- trigonal SrMg2N2 in P-3m1: the Wannier-Mott model (on r²SCAN's masses and permittivity) exciton binding energy E_b (Wannier–Mott model) 0.078 eV, Wannier-Mott exciton radius 17.2 angstrom